Computed values

Within DFT (r2SCAN), La_{Hf} in t-HfO₂ is found to have a unpaired electrons (charge 0) of 1, a unpaired electrons (charge -1) of 0.0 and a unpaired electrons (charge -2) of 1.
Within r2SCAN+rVV10, wurtzite AlN with In on 4.17% of the cation sites and Gd on 4.17% of the cation sites (stress-free, one quasi-random Al44In2Gd2N48 cell) (remark: the same calculation in HSE06 missed its lab check; 4f levels left out) is found to have a theoretical band gap (counting any defect levels) of 4.0 eV.
Within PBE0-D3(BJ)//ωB97X-D3(BJ), the gas-phase reaction Hf(CH3)2Cp2 + Si(OH)(OSiH3)3 → Hf(CH3)Cp2(OH) + Si(CH3)(OSiH3)3 (second reactant: a molecular model of a lone silanol; surface modeled: silica) (remark: not checked against measurements) is found to have a reaction enthalpy at 298 K of -54.0 kJ/mol.
Ni₃Li₅N₃ (#189) was studied in RPBE + Boltzmann transport (remark: the same calculation in r2SCAN missed its lab check), where its phonon-limited resistivity at 673 K (along a) equals 162 μΩ cm, its phonon-limited resistivity at 673 K (along c) equals 2.89 μΩ cm and its phonon-limited resistivity at 673 K (averaged over directions) equals 8.37 μΩ cm.
Rh_4 cluster on the clean NiAl(110) surface (not reacted with the substrate) was studied in RPBE (remark: the same calculation in r2SCAN+rVV10 missed its lab check; a larger cell may hold a lower, longer shape), where its energy of the heaped or upright form less the flat-lying form equals 1.35 eV.
the gas-phase reaction SiCl2(OiPr)2 → SiCl(OiPr)2 + Cl was studied in a collision-limit estimate on PBE0-D3(BJ) (remark: not checked against measurements), where its log10 of an upper bound on the high-pressure rate constant in s⁻¹ (200 °C) equals -34.3, its log10 of an upper bound on the high-pressure rate constant in s⁻¹ (300 °C) equals -25.2 and its log10 of an upper bound on the high-pressure rate constant in s⁻¹ (400 °C) equals -18.7.
Within rev-vdW-DF2 on r2SCAN+rVV10 geometries, single Sn atom on free-standing pristine h-BN monolayer (remark: not checked against measurements; assumes that the spin changes freely) is found to have a barrier to pass through the sheet from where it lands of 8.40 eV.
The (Hᵢ–C_{O}) defect complex in ordered Hf₀.₅Zr₀.₅O₂ (#7) (polar orthorhombic phase, Hf and Zr in alternate (001) planes, charge -1, on the O site with 2 Hf at 2.12 to 2.24 Å and 2 Zr at 2.15 to 2.26 Å, atom: Hf with 6 O at 2.04 to 2.27 Å, 1 C at 2.18 Å and 1 H at 2.18 Å, 2.2 Å from the defect) was studied in r2SCAN ΔSCF (remark: such values missed their lab check, which had only other elements; the frozen core may make Hf's shifts 10 to 20% too large), where its core-level Hf 4f binding-energy shift (relative to the perfect crystal) equals -0.73 eV, its initial-state part of the Hf 4f shift (relative to the perfect crystal) equals -0.51 eV and its final-state (screening) part of the Hf 4f shift (relative to the perfect crystal) equals -0.22 eV.
As-doped Ge (Fd-3m, 3.4×10²⁰ cm⁻³, 0.781 at.% substitutional As) (periodic dopants in charge state q = 0, undoped lattice parameters from r2SCAN, w/o SOC, CB edge taken as E_c(L)) was studied in TASK on r2SCAN geometries (remark: not checked against measurements), where its Fermi level above the conduction band edge (undoped host with as many electrons in rigid bands) equals 0.275 eV and its density of states at the Fermi level (undoped host with as many electrons in rigid bands) equals 2e+21 per eV per cm³.
Within r2SCAN+rVV10, the reaction SiH2I2(g) → SiH2I* + I* (dissociative adsorption) at two bonded surface atoms (bare Si and bare Si) on otherwise hydrogen-covered silicon (110) surface (1.25 nm² supercell) (remark: not checked against measurements) is found to have an adsorption energy before reaction (negative if bound) of -0.67 eV and a reaction energy (from the separated reactants to the product) of -2.70 eV.
(dimethylamino)trimethylsilane adsorbed on Mo(110) (clean surface) (surface cell area 1.12 nm²) was studied in r2SCAN+rVV10, where its molecular adsorption energy (negative if bound) equals -1.33 eV.
W_4 adsorbed on pristine CoSi₂(111) with an outermost Si-Co-Si trilayer was studied in r2SCAN+rVV10 (remark: this method missed its lab check; reactions weren't searched for, so a lower one may exist), where its energy of a form that breaks surface bonds, relative to the lowest intact form equals -0.24 eV.
Within RPBE//rev-vdW-DF2, the elementary step CH₂C* → CH₂* + C* on IrAl(110) with mixed Al/Ir termination is found to have an activation barrier from the adsorbed reactant of 2.17 eV.
the isolated neutral C–I diatomic system (spin treatment: unrestricted, state: lowest found) was studied in scalar-relativistic Hartree-Fock (remark: the basis may hold a barely bound electron too tightly; unlike r2SCAN's), where its net number of unpaired spins (0.15 Å apart) equals 3.
A Ga atom (bonded to 4 O at 1.77 to 1.89 Å) in amorphous In-Ga-Zn oxide (In:Ga:Zn = 1:3:2) (defect-free, quenched sample 5) was studied in DFT (r2SCAN) (remark: such values missed their lab check; a learned potential made the glass), where its quadrupole coupling C_Q of ⁷¹Ga equals -20.1 MHz and its field-gradient asymmetry η equals 0.34.
AlBr₂* -> AlBr* + Br* on γ-TiAl(110) with Al termination was studied in rev-vdW-DF2 (remark: this method puts whole depositions too far uphill), where its reaction energy (each species adsorbed separately) equals 0.22 eV.
Within r2SCAN molecular dynamics, one impact of a neutral 15 eV He atom on adsorbate-free W(100) (incidence along the surface normal, impact parameter 0.70 Å with respect to first-layer W and 1.64 Å with respect to W at 1.5 Å depth, surface temperature 0 K, depth counted downward from the top host atom) (remark: one trajectory, not a mean) is found to have a kinetic energy of the projectile (at 0.5 fs) of 14.98 eV, a kinetic energy of the projectile (at 2.9 fs) of 14.91 eV, a kinetic energy of the projectile (at 5.3 fs) of 14.77 eV, a kinetic energy of the projectile (at 7.8 fs) of 13.74 eV, a kinetic energy of the projectile (at 10.6 fs) of 5.05 eV and a kinetic energy of the projectile (at 11.1 fs) of 4.93 eV.
the reaction CH3CH(CH)NCHCNC(CH2)CH2* + O* → CH3CH(C)NCHCNC(CH2)CH2* + OH* on Ni(111) was studied in RPBE//rev-vdW-DF2, where its activation barrier from the separately adsorbed reactants equals 1.34 eV.
A Ga atom (neighbours O at 1.83, 1.87 and 1.88 Å; H at 1.66 Å; nearest metal Ga at 2.95 Å; 1.66 Å from the defect) at an O vacancy holding one H (charge 0; as H on metal; the missing O was bonded to 1 In, 1 Ga and 2 Zn; nearest metals Ga at 1.9 Å, Zn at 2.0 Å, In at 2.2 Å, Zn at 2.7 Å and Ga at 3.5 Å) in low-density amorphous InGaZnO₄ (5.53 g/cm³) was studied in DFT (r2SCAN) (remark: not checked against measurements; a learned potential made the glass; it may ionize in a larger cell; this method's Ga and In couplings were 30 to 70% too small in two measured radicals; the isotropic part lacks core polarization; this form is never the stable one in HSE06), where its isotropic ⁶⁹Ga hyperfine coupling equals 122 MHz, its principal ⁶⁹Ga hyperfine value (smallest in size) equals 116 MHz, its principal ⁶⁹Ga hyperfine value (middle in size) equals 116 MHz and its principal ⁶⁹Ga hyperfine value (largest in size) equals 133 MHz.
Within r2SCAN-D4//ωB97X-D3(BJ), homolytic Ag–allyl bond cleavage in gas-phase Ag(allyl) (remark: not checked against measurements) is found to have a bond dissociation energy at 0 K of 1.15 eV.
A C atom (in C6H16HfN2; bonded to 3 H and C; one of 2 alike) of reacted Hf(NEtMe)4 (split into C6H16HfN2 (on O and Si) and 2 × C3H8N (on Si)) on dehydrated amorphous SiO₂ with strained, exposed Si sites and 1.4 free OH/nm² (adsorption density 0.69 nm⁻²) was studied in r2SCAN ΔSCF on r2SCAN+rVV10 geometries (remark: not checked against measurements; one small patch, and a learned potential made the glass; the surface is metastable, as it has a lower form; other products may be lower), where its core-level C 1s binding-energy shift (relative to C bonded to 3 H and C in gaseous Hf(NEtMe)4) equals -0.08 eV, its initial-state part of the C 1s shift (relative to C bonded to 3 H and C in gaseous Hf(NEtMe)4) equals 0.60 eV and its final-state (screening) part of the C 1s shift (relative to C bonded to 3 H and C in gaseous Hf(NEtMe)4) equals -0.68 eV.
Within RPBE//rev-vdW-DF2, the reaction MoHCp2* → MoH(Cp)* + (Cp)* on Si-terminated tetragonal MoSi2(112) (remark: this method puts whole depositions too far uphill; the surface itself rearranges) is found to have a reaction energy (each species adsorbed separately) of -1.64 eV.
Within r2SCAN+rVV10, the ligand transfer F* + SiCl2(CH3)2 → Cl* + SiFCl(CH3)2, which hands Cl to a top Al atom (originally bonded to 5 F) on α-AlF3(01-12) at its fivefold site (1.92 nm² cell) is found to have a Bader charge of the reacting Al atom at the transition state of 2.65 e, a Bader charge of the reacting F atom at the transition state of -0.88 e, a Bader charge of the reacting Si atom at the transition state of 2.90 e and a Bader charge of the reacting Cl atom at the transition state of -0.76 e.
the elementary step CHC* → CH* + C* on TiN(100) with mixed N/Ti termination was studied in harmonic transition-state theory on optB88-vdW//rev-vdW-DF2 (remark: the same calculation in rev-vdW-DF2 missed its lab check on barriers), where its log10 of the forward rate constant in s⁻¹ (200 °C) equals -10.7, its log10 of the forward rate constant in s⁻¹ (300 °C) equals -6.8, its log10 of the forward rate constant in s⁻¹ (400 °C) equals -4.1 and its log10 of the backward rate constant in s⁻¹ (300 °C, per site at unit coverages) equals 9.2.